Formula & Case & Method & Remark & Result \\
\hline
low-density non-crystalline InGaZnO4 (mass density 5.53 g/cm³) & O atom (bonded to 3 Ga; 2.87 Å from the defect) at an O vacancy (charge +2; the missing O was bonded to 1 In, 1 Ga and 1 Zn; nearest metals Zn at 2.4 Å, In at 2.5 Å, Ga at 2.7 Å, Zn at 3.0 Å and In at 3.2 Å) & r2SCAN meta-GGA & such values missed their lab check; a learned potential made the glass & oxygen-17 quadrupolar coupling C_Q -4.03 MHz; EFG asymmetry parameter η 0.77 \\
α-cristobalite SiO2(101) with 4.9 single silanols per nm² & C atom (in C6H15HfN2; bonded to 3 H and C; 2.5 Å above the adsorbate-free surface's top heavy atom) of the adsorbed product of the step O-Hf(NEtMe)3* → O-Hf(NEtMe)(NMeCHMe)* + HNEtMe (earlier: Hf(NEtMe)4 binds at O-H and loses NEtMe as HNEtMe), coverage 0.61 per nm² & r2SCAN ΔSCF on r2SCAN+rVV10 geometries & its lab check passed, but had no case like this; the product may have lower forms & C 1s XPS binding energy referred to the vacuum level of the surface before adsorption and calibrated to a single measured peak 289.30 eV \\
bare Ru(0001) & reaction Ta(NMe2)5 → C10H29N5Ta* + H* (by C-H scission; Ta(NMe2)5 = pentakis(dimethylamido)tantalum) at a full inhibitor layer of (dimethylamino)trimethylsilane (bound by SiMe3(NMe2) → SiC5H14N* + ½ H2; 1.9 per nm²), 1.57 nm² cell & r2SCAN+rVV10 & not checked against measurements; the inhibitors move aside, over an unknown barrier & E(adsorbed products) − E(separated reactants) 0.00 eV \\